Crystal  System  Functional  Remark  Result
α-cristobalite SiO₂(101) surface with 4.9 Si-H groups per nm²  reaction Si-H* + HfCl4 → Si-Cl* + HfHCl3, 1.63 nm² of surface per supercell  rev-vdW-DF2//r2SCAN+rVV10  r2SCAN+rVV10 missed its lab check on barriers  activation barrier (from the adsorbed state) 1.14 eV; transition-state energy (relative to the separated reactants) 0.81 eV
Si(111), with one H on each top Si atom  etch step (*Si)2Si(OH)2 + H2O(g) + NH3(g) → (*Si)Si(OH)3 + *SiH + NH3(g) (H2O breaking the Si-Si back bond, with NH3 as the proton's relay; once the site has reacted with 1 H2O), 1.15 nm² cell  HSE06-D3(BJ)//r2SCAN+rVV10 with a CCSD(T) cluster correction  r2SCAN+rVV10 missed its lab check on barriers; a higher saddle may lie on the way  activation barrier (from the adsorbed state) 1.28 eV; transition-state energy (relative to the separated reactants) 0.39 eV; reverse barrier (from the adsorbed products) 1.69 eV